tetragonal GdMgTl$_{2}$ [P4/mmm] by DFT-r2SCAN -> energy of formation -0.3 eV per atom
cubic HfMnCo$_{2}$ [Fm$\bar{3}$m] by DFT-r2SCAN -> largest atomic moment 3.49 μB, magnetisation 1.09 T, size of the spin polarisation at Fermi level 64 %, lead of parallel spins over the best other order 148.7 meV per magnetic atom
cubic Ra$_{2}$YBiO$_{6}$ [Fm$\bar{3}$m] by r2SCAN+rVV10 -> volume 16 Å³ per atom
MgCu3Au6 [P4/mmm] by DFT-r2SCAN -> volume 16 Å³ per atom
tetragonal LiCoGe [P4/nmm] by DFT-PBE -> density 5.16 g/cm³, energy above competing phases -36 meV/atom, cohesive energy 3.76 eV/atom, states at Fermi level 0.30 per eV per atom
monoclinic FeThI$_{5}$Br [Cc] by r2SCAN+U -> density 4.88 g/cm³, energy above competing phases 20 meV/atom
rhombohedral BaLaFe$_{2}$O$_{6}$ [R$\bar{3}$] by DFT-r2SCAN -> volume 12 Å³ per atom
monoclinic Ac$_{4}$Cu$_{3}$IrO$_{12}$ [P2/m] by DFT-r2SCAN -> density 9.67 g/cm³, energy above competing phases 5 meV/atom, cohesive energy 5.63 eV/atom, states at Fermi level 0.26 per eV per atom
Tl3Au4Te3 [P-1] by r2SCAN+rVV10 -> net moment 0.0 μB per atom
hexagonal NbFeB [P$\bar{6}$2m] by DFT-r2SCAN -> largest atomic moment 1.82 μB, magnetisation 0.13 T, size of the spin polarisation at Fermi level 28 %, lead of parallel spins over the best other order -128.1 meV per magnetic atom
CaAl2Se4 [Cccm] by HSEsol -> calculated least direct gap 4.03 eV, density 3.98 g/cm³, energy above competing phases -12 meV/atom
tetragonal Pt$_{2}$CoGa [I4/mmm], double counting: fixed, kelvin: 600 by PBEsol+DMFT at 600 K with a fixed double counting -> magnetic ions' share of the states at the poorer edge of the gap by DMFT, taken as 0 if there is no gap or a wide band sets it 0.0 %, mean lasting moment of the Co atoms by DMFT 1.7 μB